When a Ca₅AuZn₄(110) slab [P4/mmm, no. 123] (d_slab = 5.1 Å) is calculated with SG4, the E_vac − EF is 2.75 eV.
When a MgAg₃Ga₃(101̄1) slab [R3̄, no. 148] (d_slab = 12.2 Å) is calculated with HSE06 hybrid DFT (remark: doubtful: it includes the strain energy of another functional's geometry), the surface formation energy is 0.80 J m⁻².